Calculated properties

H interstitial close to the Ge(111)/GeO<sub>2</sub> interface, 1.5 Å into the amorphous GeO2 from interface 1, bonded to 1 O at charge +1, bonded to 1 O at charge -1, Fermi level at the VBM of Ge, against H2 molecules
functional: HISS
remark: one site in one model; not checked against measurements
formation energy (q = +1): -0.38 eV

non-crystalline HfO<sub>2</sub> layer over a non-crystalline InGaZnO<sub>4</sub> underlayer, O atom (bonded to 3 Hf at 2.10 to 2.19 Å; 2.4 Å from the defect's centre; 2.0 Å into the amorphous HfO2 from the interface) at an O vacancy (charge +2; 3.3 Å into the amorphous HfO2 from the interface) in a stack
functional: HSE06
remark: one small model of the interface
IAO atomic charge of oxygen in the electronic ground state: -0.81 e

elementary step CHOH* + * → COH* + H* on NiAl(100) with Al termination
functional: RPBE//rev-vdW-DF2
E<sub>a</sub> from the adsorbed reactant: 1.28 eV

amorphous InGaZnO4 with 6.9 OH per nm², band of the bend of OH bonded to Al and In (the higher in wavenumber of 2 such; one mode per cell) at the reacting site after the step O-H* + AlMe3 → O-AlMe2* + CH4, 1.2 nm² cell
functional: r²SCAN+rVV10
remark: one small patch, and a learned potential made the glass; the product may have lower forms
contribution of the assigned motion to the band: 69 %

molybdenum mononitride in Pnma, orthorhombic, calcium substitutional on molybdenum (Ca<sub>Mo</sub>)
functional: r2SCAN
remark: not checked against measurements; the perfect host can distort, which makes this less sure
defect formation energy of dissolved Ca, chemical potentials fixed by bulk Ca and bulk Mo: -0.07 eV

a shorted capacitor of polar (Pca21) Hf0.5Zr0.5O2 (001) between W(110) electrodes, 8 cation planes thick, ordered alloy, bcc W strained to fit the film, abrupt single-domain model, polarization counted from cubic fluorite, with 1/6 O removed for each outermost cation at its top interface, polarized away from the top interface
functional: PBEsol on r²SCAN+rVV10 geometries
remark: not checked against measurements
internal electric field along the film normal (positive along the polarization): 2.8 MV/cm

gas-phase dissociative ionization e⁻ + Mg(SiMe3)Cl → Mg(SiMe3) + Cl⁺ + 2 e⁻
functional: B2GP-PLYP-D3(BJ)//ωB97X-D3(BJ)
remark: not checked against measurements
thermodynamic energy threshold E<sub>thr</sub> at 0 K: 17.71 eV

tetragonal germanium(IV) oxide, technetium substitutional on germanium (Tc<sub>Ge</sub>), charge 0, spin 3/2, about D2h symmetry, nucleus: Tc with 6 O at 1.97 to 1.98 Å, part of the defect and with the most spin
functional: DD-PBE0 on HSE06 geometries
remark: transition-metal guests' couplings missed their lab check; the orbital term is left out, and may be large
⁹⁹Tc Fermi contact coupling: -339 MHz
technetium-99 anisotropic hyperfine coupling b (A∥ = a + 2b): -5.65 MHz

h-boron nitride in P6<sub>3</sub>/mmc, hexagonal, silicon–vacancy complex (Si<sub>B</sub>–V<sub>B</sub>), at the experimental lattice parameters, charge state -2
functional: r2SCAN
net atomic charge from Bader analysis for one N atom 2.7 Å from the center of the defect: -2.27 e
net atomic charge from Bader analysis for one B atom 2.7 Å from the center of the defect: 2.20 e
average net Bader charge of 2 nitrogen atoms at a distance of 2.8 Å from the defect centre: -2.22 e
net atomic charge from Bader analysis for one N atom 3.0 Å from the center of the defect: -2.17 e
net atomic charge from Bader analysis for one B atom 3.1 Å from the center of the defect: 2.22 e
net atomic charge from Bader analysis for one N atom 3.3 Å from the center of the defect: -2.22 e

bare AlAs (110) surface, reaction Sb(CH3)3(g) → Sb(CH3)2* + CH3* (dissociative adsorption; Sb(CH3)2 goes to the As atom and CH3 to the Al atom) at two bonded surface atoms (bare Al and bare As), 1.36 nm² supercell
functional: r²SCAN+rVV10
remark: this method missed its lab check on barriers; a higher saddle may lie on the way
energy barrier relative to the adsorbed reactants: 1.58 eV
transition-state energy relative to the separated reactants: 0.31 eV
backward energy barrier: 1.96 eV

dissociation of [BaF(H<sub>2</sub>O)<sub>7</sub>]⁺ into [BaF(OH)(H<sub>2</sub>O)<sub>4</sub>], 2 H<sub>2</sub>O and H⁺ in aqueous solution
functional: r²SCAN-D4/SMD//B3LYP-D4 with 12 explicit outer waters
remark: the same calculation in ωB97M-V/SMD missed its lab check; the method's mean absolute error on like measurements is 2.6 log units
ionisation constant pKa at 25 °C: 15.0

cubic yttrium sesquioxide in Ia-3, cubic, aluminum–vacancy complex (Al<sub>Y</sub>–V<sub>Y</sub>), most stable configuration of each charge state
functional: r2SCAN
remark: not checked against measurements
minimum eigenvalue of the elastic dipole tensor P(q = -3), electron chemical potential at the VBM (positive for a defect that expands the host): -6.9 eV
middle of the three eigenvalues of the elastic dipole P, charge state q = -3, Fermi level pinned at the VBM, P > 0 for expansion: 3.7 eV
largest principal elastic dipole component, q = -3, Fermi level referenced to and set at the VBM (positive sign for lattice dilation): 15.5 eV